monoclinic V5Fe3O16 (P2, No. 3) was studied in r²SCAN+U, where its magnetisation μ0M equals 0.15 T.
rhombohedral RuZn3Rb2F12 (R-3m, No. 166) was studied in r²SCAN, where its magnetisation μ0M equals 0.082 T.
monoclinic MnMgCsCl6 (C2, No. 5) was studied in r²SCAN+U+rVV10, where its magnetisation μ0M equals 0.17 T.
schreibersite (NiFe2P) was studied in r²SCAN, where its magnetisation μ0M equals 1.27 T and its spin polarization of the density of states at the Fermi level equals -37 %.
Ti2PtCuGa2 (P-6m2) was studied in r²SCAN, where its magnetisation μ0M equals 0.21 T and its spin polarization of the density of states at the Fermi level equals -4 %.
PbNb2F11 (Ibam) was studied in r²SCAN, where its magnetisation μ0M equals 0.053 T and its spin polarization of the density of states at the Fermi level equals 100 %.
orthorhombic CoTi2B2 (Cmmm, No. 65) was studied in r²SCAN, where its magnetisation μ0M equals 0.24 T and its spin polarization of the density of states at the Fermi level equals 52 %.
BaCa2LaCo (P4/mmm) was studied in r²SCAN, where its magnetisation μ0M equals 0.042 T and its spin polarization of the density of states at the Fermi level equals -21 %.
orthorhombic PtSrBa14 (Amm2, No. 38) was studied in r²SCAN, where its magnetisation μ0M equals 0.004 T and its spin polarization of the density of states at the Fermi level equals 2 %.
orthorhombic VTl2LiCl5 (Cmc21, No. 36) was studied in r²SCAN+U+rVV10, where its magnetisation μ0M equals 0.16 T.
Na4Bi3VSe8 (R-3m) was studied in r²SCAN+rVV10, where its magnetisation μ0M equals 0.058 T.
Within r²SCAN, hexagonal Ga3RhY2 (P63/mmc, No. 194) is found to have a magnetisation μ0M of 0.039 T and a spin polarization of the density of states at the Fermi level of 28 %.
Within r²SCAN, cubic Cr2LiS4 (Fd-3m, No. 227) is found to have a magnetisation μ0M of 0.47 T and a spin polarization of the density of states at the Fermi level of 91 %.
Within r²SCAN, monoclinic Zn3Mn2Ti4C3 (C2/c, No. 15) is found to have a magnetisation μ0M of 0.37 T and a spin polarization of the density of states at the Fermi level of -13 %.
Within r²SCAN, α-Co2Si is found to have a magnetisation μ0M of 0.57 T and a spin polarization of the density of states at the Fermi level of -29 %.
Within r²SCAN, Ti3CoNi2 (P4/mmm) is found to have a magnetisation μ0M of 0.017 T and a spin polarization of the density of states at the Fermi level of -20 %.
K4La3NpTe8 (R-3m) was studied in r²SCAN+rVV10, where its magnetisation μ0M equals 0.077 T.
Within r²SCAN+rVV10, cubic Sr4P (Pm-3m, No. 221) is found to have a magnetisation μ0M of 0.058 T and a spin polarization of the density of states at the Fermi level of -72 %.
Within r²SCAN, rhombohedral KMg3C4O12 (R32, No. 155) is found to have a magnetisation μ0M of 0.054 T and a spin polarization of the density of states at the Fermi level of -100 %.
Within r²SCAN+rVV10, monoclinic PaCeBa2S6 (P21/c, No. 14) is found to have a magnetisation μ0M of 0.041 T.
Within r²SCAN+rVV10, monoclinic HfPuCl6 (C2/m, No. 12) is found to have a magnetisation μ0M of 0.32 T and a spin polarization of the density of states at the Fermi level of 100 %.
triclinic C8H12CuN6O6 (P-1, No. 2) was studied in r²SCAN+rVV10, where its magnetisation μ0M equals 0.037 T.
monoclinic MnPuO6H2 (Cm, No. 8) was studied in r²SCAN, where its magnetisation μ0M equals 0.54 T.
Within r²SCAN, trigonal Pu2AsON (P3m1, No. 156) is found to have a magnetisation μ0M of 1.06 T and a spin polarization of the density of states at the Fermi level of 100 %.